Calculated properties

Calculations on CeTe2S (space group Cmcm, no. 63) with r2SCAN+rVV10 yield a ⟨V_Bader⟩(Ce) of 20.8 Å³, a ⟨V_Bader⟩(Te) of 31.7 Å³ and a ⟨V_Bader⟩(S) of 28.4 Å³.
Calculations on copper pyrovanadate (space group C2/c, no. 15) with r2SCAN shifted to the HSE06 gap yield a static refractive index n(0) of 2.34, a high-frequency dielectric constant ε_∞ of 5.48, a refractive index at 589 nm of 2.50, an optical birefringence (λ → ∞) of 0.420, a birefringence Δn at 589 nm of 0.556 and an Abbe number V_d of 9.3. Measurements on it find a refractive index of 2.055 (β, at 589 nm).
Calculations on Sr2Gd2Ge2O (space group I4/mmm, no. 139) with r2SCAN yield a lightness (L*) of 68, a CIELAB a* (+ red, − green) of -2, a color parameter b* of -5 and a colour coordinate C* (CIELAB) of 5.
Calculations on Fr2H2Po (space group C2/c, no. 15) with r2SCAN+rVV10 yield a 1s orbital population per H atom (occupied states) of 1.0, a hydrogen 1s band centre (filled states only, valence band top at zero) of -7.47 eV, a 6p orbital population per Po atom (occupied states) of 5.3 and a polonium 6p band centre (filled states only, valence band top at zero) of -0.34 eV.
Calculations on KAlP (space group C2/m) with r2SCAN shifted to the HSE06 gap yield a calculated excess of the optical onset over the energy gap of 1.06 eV, an energy at which direct absorption first reaches 10 per micrometre of 2.67 eV, a direct absorption coefficient at 589 nm of 0.41 per μm and an ideal solar cell efficiency η (thickness L = 0.5 μm, direct absorption) of 8.6 %.
Calculations on Ta4C2SbP (space group P-6m2, no. 187) with r2SCAN yield an interband contribution to ε_2 at 0.5 eV of 39, an interband contribution to ε_2 at 0.75 eV of 42, an interband contribution to ε_2 at 1 eV of 32, an interband contribution to ε_2 at 1.25 eV of 32, an interband contribution to ε_2 at 1.5 eV of 32 and an interband contribution to ε_2 at 2 eV of 24.
With r2SCAN+rVV10, we obtain for Cs3Nd2SmS6 (space group C2/m) an electron effective mass of 0.50 m0.
Calculations on La5Ge2Bi (space group I4/mcm, no. 140) with r2SCAN yield a La–Ge nearest-neighbor distance of 3.07 Å and a La–Bi nearest-neighbor distance of 3.56 Å.